According to binary-encounter-Bethe (BEB) theory on Hartree-Fock orbitals with an ωB97M-V threshold, gaseous ReO2H (name: hydridodioxorhenium) (remark: not checked against measurements; its ionization threshold is unsure; Hartree-Fock's electronic state may differ from DFT's; a ground state's spin is unsure) has a total electron-impact ionization cross section at 100 eV of 6.92 Å², a total electron-impact ionization cross section at 200 eV of 5.93 Å², a total electron-impact ionization cross section at 500 eV of 3.71 Å² and a total electron-impact ionization cross section at 1000 eV of 2.31 Å². At the binary-encounter-Bethe (BEB) theory on Hartree-Fock orbitals with an ωB97M-V threshold level, gaseous AlH2F (name: fluorodihydridoaluminium) (remark: not checked against measurements) shows a total electron-impact ionization cross section at 100 eV of 4.30 Å², a total electron-impact ionization cross section at 200 eV of 3.47 Å², a total electron-impact ionization cross section at 500 eV of 2.09 Å² and a total electron-impact ionization cross section at 1000 eV of 1.28 Å². At the binary-encounter-Bethe (BEB) theory on Hartree-Fock orbitals with an ωB97M-V threshold level, gaseous AlBr3(SMe2) (name: tribromo(dimethyl sulfide)aluminium) (remark: not checked against measurements) shows a total electron-impact ionization cross section at 100 eV of 21.6 Å², a total electron-impact ionization cross section at 200 eV of 16.4 Å², a total electron-impact ionization cross section at 500 eV of 9.23 Å² and a total electron-impact ionization cross section at 1000 eV of 5.50 Å². At the binary-encounter-Bethe (BEB) theory on Hartree-Fock orbitals with an ωB97M-V threshold level, gaseous AlH2(OiPr) (name: dihydrido(isopropoxo)aluminium) (remark: not checked against measurements) shows a total electron-impact ionization cross section at 100 eV of 12.6 Å², a total electron-impact ionization cross section at 200 eV of 9.96 Å², a total electron-impact ionization cross section at 500 eV of 5.83 Å² and a total electron-impact ionization cross section at 1000 eV of 3.53 Å². According to binary-encounter-Bethe (BEB) theory on Hartree-Fock orbitals with an ωB97M-V threshold, gaseous MoF4 (name: molybdenum tetrafluoride) (remark: not checked against measurements; Hartree-Fock's electronic state may differ from DFT's) has a total electron-impact ionization cross section at 100 eV of 7.39 Å², a total electron-impact ionization cross section at 200 eV of 6.96 Å², a total electron-impact ionization cross section at 500 eV of 4.69 Å² and a total electron-impact ionization cross section at 1000 eV of 3.01 Å². According to binary-encounter-Bethe (BEB) theory on Hartree-Fock orbitals with an ωB97M-V threshold, gaseous SiH3O (name: siloxy radical) (remark: not checked against measurements) has a total electron-impact ionization cross section at 100 eV of 5.03 Å², a total electron-impact ionization cross section at 200 eV of 4.03 Å², a total electron-impact ionization cross section at 500 eV of 2.38 Å² and a total electron-impact ionization cross section at 1000 eV of 1.45 Å². At the binary-encounter-Bethe (BEB) theory on Hartree-Fock orbitals with an ωB97M-V threshold level, gaseous Nb(O)Me3 (name: trimethyloxoniobium) (remark: not checked against measurements; Hartree-Fock's electronic state may differ from DFT's) shows a total electron-impact ionization cross section at 100 eV of 14.4 Å², a total electron-impact ionization cross section at 200 eV of 11.5 Å², a total electron-impact ionization cross section at 500 eV of 6.84 Å² and a total electron-impact ionization cross section at 1000 eV of 4.16 Å². According to binary-encounter-Bethe (BEB) theory on Hartree-Fock orbitals with an ωB97M-V threshold, gaseous Hhfac (name: hexafluoroacetylacetone (enol)) (remark: not checked against measurements) has a total electron-impact ionization cross section at 100 eV of 14.9 Å², a total electron-impact ionization cross section at 200 eV of 13.8 Å², a total electron-impact ionization cross section at 500 eV of 9.10 Å² and a total electron-impact ionization cross section at 1000 eV of 5.80 Å². According to binary-encounter-Bethe (BEB) theory on Hartree-Fock orbitals with an ωB97M-V threshold, gaseous TaCl4(OMe) (name: tetrachloro(methoxo)tantalum) (remark: not checked against measurements; Hartree-Fock's electronic state may differ from DFT's) has a total electron-impact ionization cross section at 100 eV of 18.9 Å², a total electron-impact ionization cross section at 200 eV of 15.1 Å², a total electron-impact ionization cross section at 500 eV of 8.85 Å² and a total electron-impact ionization cross section at 1000 eV of 5.37 Å². According to binary-encounter-Bethe (BEB) theory on Hartree-Fock orbitals with an ωB97M-V threshold, gaseous Nb(SiH3)F4 (name: tetrafluoro(silyl)niobium) (remark: not checked against measurements; Hartree-Fock's electronic state may differ from DFT's) has a total electron-impact ionization cross section at 100 eV of 10.8 Å², a total electron-impact ionization cross section at 200 eV of 9.44 Å², a total electron-impact ionization cross section at 500 eV of 6.03 Å² and a total electron-impact ionization cross section at 1000 eV of 3.79 Å². According to binary-encounter-Bethe (BEB) theory on Hartree-Fock orbitals with an ωB97M-V threshold, gaseous BCl3(SMe2) (name: trichloro(dimethyl sulfide)boron) (remark: not checked against measurements) has a total electron-impact ionization cross section at 100 eV of 19.3 Å², a total electron-impact ionization cross section at 200 eV of 14.9 Å², a total electron-impact ionization cross section at 500 eV of 8.59 Å² and a total electron-impact ionization cross section at 1000 eV of 5.16 Å². At the binary-encounter-Bethe (BEB) theory on Hartree-Fock orbitals with an ωB97M-V threshold level, gaseous Si(iBu)Cl3 (name: trichloro(isobutyl)silane) (remark: not checked against measurements) shows a total electron-impact ionization cross section at 100 eV of 20.9 Å², a total electron-impact ionization cross section at 200 eV of 16.4 Å², a total electron-impact ionization cross section at 500 eV of 9.50 Å² and a total electron-impact ionization cross section at 1000 eV of 5.72 Å². At the binary-encounter-Bethe (BEB) theory on Hartree-Fock orbitals with an ωB97M-V threshold level, gaseous HfCl2(OMe)2 (name: dichlorodimethoxohafnium) (remark: not checked against measurements; Hartree-Fock's electronic state may differ from DFT's) shows a total electron-impact ionization cross section at 100 eV of 17.8 Å², a total electron-impact ionization cross section at 200 eV of 14.4 Å², a total electron-impact ionization cross section at 500 eV of 8.57 Å² and a total electron-impact ionization cross section at 1000 eV of 5.22 Å². According to binary-encounter-Bethe (BEB) theory on Hartree-Fock orbitals with an ωB97M-V threshold, gaseous NFCl2 (name: dichlorofluoroamine) (remark: not checked against measurements) has a total electron-impact ionization cross section at 100 eV of 8.18 Å², a total electron-impact ionization cross section at 200 eV of 6.79 Å², a total electron-impact ionization cross section at 500 eV of 4.12 Å² and a total electron-impact ionization cross section at 1000 eV of 2.53 Å². At the binary-encounter-Bethe (BEB) theory on Hartree-Fock orbitals with an ωB97M-V threshold level, gaseous NbCl4(NCO) (name: tetrachloro(isocyanato)niobium) (remark: not checked against measurements; Hartree-Fock's electronic state may differ from DFT's) shows a total electron-impact ionization cross section at 100 eV of 18.7 Å², a total electron-impact ionization cross section at 200 eV of 15.0 Å², a total electron-impact ionization cross section at 500 eV of 8.92 Å² and a total electron-impact ionization cross section at 1000 eV of 5.43 Å². According to binary-encounter-Bethe (BEB) theory on Hartree-Fock orbitals with an ωB97M-V threshold, gaseous MoO2H2 (name: dihydridodioxomolybdenum) (remark: not checked against measurements; Hartree-Fock's electronic state may differ from DFT's) has a total electron-impact ionization cross section at 100 eV of 7.09 Å², a total electron-impact ionization cross section at 200 eV of 6.05 Å², a total electron-impact ionization cross section at 500 eV of 3.77 Å² and a total electron-impact ionization cross section at 1000 eV of 2.34 Å².